- Ba2MoO5 (Pna21), (010) surface, against: GaAs: band alignment (HSE06, as a correction to r2SCAN+U) (remark: about 1.0 eV more on a face of like energy) hole barrier height Φ_h from GaAs (HSE06) -0.55 eV, limiting band-offset barrier for carriers from GaAs at the most stable face (HSE06) -0.55 eV
- BaPd (Cmcm): r²SCAN density 6.61 g/cm3, signed distance to the hull of all other phases (positive above) 9 meV per atom, cohesive energy 3.65 eV/atom, DOS at E_F 0.14 per eV per atom
- Bi₃YO₆ (Ia3̄, cubic): r²SCAN density 8.17 g/cm3, signed distance to the hull of all other phases (positive above) 101 meV per atom, cohesive energy 4.65 eV/atom
- Cr₇C₅ (C2/m, monoclinic): r²SCAN maximum local magnetic moment 1.58 Bohr magnetons, J_s 0.00 T, magnitude of the spin polarization at the Fermi level 0.00 %
- Sc₂IF₅ (P4/mmm, tetragonal): r²SCAN magnetic moment per atom 0.00 μB per atom
- Ba3GaN3 (Cmcm), (010) surface, another cut: r²SCAN surface formation energy 0.42 J/m^2
- weberite-type Na₂Te₂O₇: derived from HSE06, and from the study of self-trapping (r2SCAN, with the carrier's self-interaction removed) theoretical band gap E_g less the depth of the STH state 0.78 eV
- Sr2PdSe (R-3m): HSE06 theoretical band gap 0.85 eV